When ordered In₀.₂Al₀.₈N in P2₁ is calculated with DFT-r2SCAN, the density is 4.32 g cm⁻³, the energy relative to the most stable decomposition products is 31 meV per atom and the cohesive energy is 5.37 eV atom⁻¹.
When a H interstitial (Hᵢ) in AlTeBr₇ in Pc is calculated with the study of a defect in DD-RSH-CAM (with r2SCAN+rVV10's lattice and size correction), the interstitial H donor level below the CBM (DD-RSH-CAM) is 2.92 eV, the DD-RSH-CAM acceptor transition level of the defect relative to the valence band maximum is 3.04 eV, the depth of the deepest CTL from the closest band edge (DD-RSH-CAM functional) is 2.16 eV and the E_f(H_i⁺) at the VBM (DD-RSH-CAM, relative to H₂ gas) is -0.88 eV.